Q: What does PET-MAD-S 1.6 (machine-learned potential) give for monoclinic In₄PN₃ [Cm] (remark: without LO-TO splitting)?
A: The ω_max(Γ) is 524 cm⁻¹.

Q: What does RPA@r²SCAN give for tetragonal HfAu [P4/nmm]?
A: The formation energy from the elements is -0.54 eV/atom.

Q: What does r²SCAN+SOC give for tetragonal TiTa₂W₅ [I4/mmm]?
A: The formation energy from the elements is -0.05 eV/atom.

Task: estimate the SOGGA11 result for MoPt5 [Cmmm].
Answer: V/N 15.2 Å³ per atom